Computed values

| Compound | Symmetry | Functional | Elastic constant (C11) [GPa] | Elastic constant (C12) [GPa] | Elastic constant (C13) [GPa] | Elastic constant (C22) [GPa] | Elastic constant (C23) [GPa] | Elastic constant (C33) [GPa] |
|---|---|---|---|---|---|---|---|---|
| monoclinic intermetallic V8MoRu2 | C2/m | r²SCAN | 323 | 178 | 194 | 351 | 183 | 323 |